{"formula": "gamma-ferrous orthosilicate", "sg": "Fd-3m", "case": "ion: H, by: interstitial, directions: 3", "xc": "a learned potential (on structures that it relaxed and DFT didn't)", "ML-potential 3D percolation barrier for interstitial H migration [eV]": 0.17}
{"formula": "TiMn5Ca3Sr3O18", "sg": "P3", "case": "ion: H, by: interstitial, directions: 3", "xc": "a learned potential (on structures that it relaxed and DFT didn't)", "ML-potential 3D percolation barrier for interstitial H migration [eV]": 0.63}
{"formula": "DyAlO3", "sg": "Pnma", "case": "ion: H, by: interstitial, directions: 3", "xc": "a learned potential (on structures that it relaxed and DFT didn't)", "ML-potential 3D percolation barrier for interstitial H migration [eV]": 0.64}
{"formula": "calcite-type scandium borate", "case": "ion: H, by: interstitial, directions: 3", "xc": "a learned potential (on structures that it relaxed and DFT didn't)", "ML-potential 3D percolation barrier for interstitial H migration [eV]": 1.220}
{"formula": "alpha-cristobalite germanium oxide", "sg": "P4_12_12", "case": "ion: H, by: interstitial, directions: 3", "xc": "a learned potential (on structures that it relaxed and DFT didn't)", "ML-potential 3D percolation barrier for interstitial H migration [eV]": 0.61}
{"formula": "SrGa2O4 (strontium gallate)", "sg": "I-4", "case": "ion: H, by: interstitial, directions: 3", "xc": "a learned potential (on structures that it relaxed and DFT didn't)", "ML-potential 3D percolation barrier for interstitial H migration [eV]": 0.89}
{"formula": "KGe2TaO7", "sg": "P-31c", "case": "ion: H, by: interstitial, directions: 3", "xc": "a learned potential (on structures that it relaxed and DFT didn't)", "ML-potential 3D percolation barrier for interstitial H migration [eV]": 1.420}
{"formula": "YVO4 (yttrium orthovanadate)", "sg": "I4_1/amd", "case": "ion: H, by: interstitial, directions: 3", "xc": "a learned potential (on structures that it relaxed and DFT didn't)", "ML-potential 3D percolation barrier for interstitial H migration [eV]": 0.66}